Simulation summary

Formula, System, Method, Result
gaseous TaS2, name: tantalum disulfide, ωB97X-D3(BJ), center-to-ligand Ta-S separation 2.134 Å; S–Ta–S valence angle 110 degrees
gaseous TaS⁻, "triplet, anion of: tantalum monosulfide", ωB97X-D3(BJ), Ta–S interatomic distance 2.189 Å